DFT results

- Sr3W2O9 (space group C2/c, No. 15), vanadium substituting for W, in the growth that favours it most: r2SCAN with HSE06 band edges (remark: further charges may be stable) defect formation energy of the +3 charge state for E_F at the valence band edge -1.02 eV, defect formation energy of the +2 charge state for E_F at the valence band edge -0.36 eV, defect formation energy of the +1 charge state for E_F at the valence band edge 0.60 eV, defect formation energy of the 0 charge state for E_F at the valence band edge 1.80 eV, defect formation energy of the -1 charge state for E_F at the valence band edge 2.98 eV, defect formation energy of the -2 charge state for E_F at the valence band edge 6.70 eV